* the aqueous cleavage of the V-O bond of VO(OH)2-OVO(OH)2 (a cluster model of V2O5) by F⁻, 3 further explicit waters, etchant at 1 mol/L, a path on which the metal first binds the new group: ωB97M-V/SMD//B3LYP-D4 (remark: this method missed its lab check; the metal has fewer neighbors than in many solids, so may react far more easily than its film; the metal may hold too few waters; ωB97M-V's barriers on metals are below measured ones; forms with a further bridge, which can be much lower, were left out) Gibbs free energy barrier at 25 °C (largest rise from the reactants or any preceding minimum) 33.3 kJ mol⁻¹, log10 of the per-bond transition state theory rate in s⁻¹ at 25 °C in 1 M etchant 7.0
* breaking of the silicon-silicon bond in SiF<sub>3</sub>-Si(SiH<sub>3</sub>)<sub>3</sub> (a molecular model of silicon) by the OH⁻ ion in water, 3 additional explicit water molecules, 1 M etchant, associative mechanism: r²SCAN-D4/SMD//B3LYP-D4 (remark: this method missed its lab check) Gibbs free energy barrier at 25 °C (largest rise from the reactants or any preceding minimum) 38.5 kJ mol⁻¹, log10 of the per-bond transition state theory rate in s⁻¹ at 25 °C in 1 M etchant 6.1
* Si(CH<sub>3</sub>)<sub>2</sub>F–OSiH<sub>3</sub> + H<sub>3</sub>PO<sub>4</sub> (aqueous Si–O cleavage, low-k organosilicate cluster model), 3 additional explicit water molecules, 1 M etchant, associative mechanism: PBE0-D3(BJ)/SMD//B3LYP-D4 (remark: this method missed its lab check) Gibbs free energy barrier at 25 °C (largest rise from the reactants or any preceding minimum) 82.4 kJ mol⁻¹, log10 of the per-bond transition state theory rate in s⁻¹ at 25 °C in 1 M etchant -1.6
* the aqueous cleavage of the Si-N bond of Si(NH2)(OH)2-N(SiH3)2 (a cluster model of silicon nitride) by F⁻, 3 further explicit waters, etchant at 1 mol/L, associative path: r²SCAN-D4/SMD//B3LYP-D4 (remark: this method missed its lab check; ωB97M-V's Si-N barriers are far below those from measured etch rates) Gibbs free energy barrier at 25 °C (largest rise from the reactants or any preceding minimum) 66.8 kJ mol⁻¹, log10 of the per-bond transition state theory rate in s⁻¹ at 25 °C in 1 M etchant 1.1
* H<sub>3</sub>PO<sub>4</sub>-mediated hydrolytic B-O cleavage of B(OH)F-OSi(OH)<sub>3</sub> (a cluster representing borosilicate glass) in water, microsolvated by 3 extra waters, 1 mol/L etchant, associative route, not the most favorable path found: PBE0-D3(BJ)/SMD//B3LYP-D4 (remark: this method missed its lab check) Gibbs free energy barrier at 25 °C (largest rise from the reactants or any preceding minimum) 56.1 kJ mol⁻¹
* Ge cluster model Ge(GeH<sub>3</sub>)(OH)<sub>2</sub>-GeH<sub>3</sub> undergoing Ge-Ge oxidation by ClO⁻ in water, multistep oxidation in 1 M etchant with 3 extra explicit solvent waters: LC-ωPBE-D3(BJ)/SMD//B3LYP-D4 (remark: this method missed its lab check; ωB97M-V's barriers for Ge and SiGe are far above those from measured etch rates) Gibbs free energy barrier at 25 °C (largest rise from the reactants or any preceding minimum) 113.5 kJ mol⁻¹, log10 of the per-bond transition state theory rate in s⁻¹ at 25 °C in 1 M etchant -7.1
* Ge-H oxidation in GeH<sub>2</sub>(SiH<sub>3</sub>)-H (SiGe model cluster) by CH3COOOH(aq), oxidation in a single elementary step, 1 molar etchant, 3 more waters included explicitly: LC-ωPBE-D3(BJ)/SMD//B3LYP-D4 (remark: this method missed its lab check; B3LYP-D4 and ωB97M-V disagree, so the saddle may be misplaced; ωB97M-V's barriers for Ge and SiGe are far above those from measured etch rates) Gibbs free energy barrier at 25 °C (largest rise from the reactants or any preceding minimum) 154.2 kJ mol⁻¹, log10 of the per-bond transition state theory rate in s⁻¹ at 25 °C in 1 M etchant -14.2
* aqueous cleavage of the Ti-O bond of Ti(OH)3-OSi(OH)3 (a cluster model of a silicate of Ti) by acid hydrolysis with H3O⁺, extra explicit H2O: 3, etchant: 1 mol/L, reaction type: hydrolysis: ωB97M-V/C-PCM//B3LYP-D4 (remark: this method missed its lab check; the metal has fewer neighbors than in many solids, so may react far more easily than its film; the metal may hold too few waters; ωB97M-V's barriers on metals are below measured ones; forms with a further bridge, which can be much lower, were left out) Gibbs free energy barrier at 25 °C (largest rise from the reactants or any preceding minimum) 37.7 kJ mol⁻¹, log10 of the per-bond transition state theory rate in s⁻¹ at 25 °C in 1 M etchant 6.2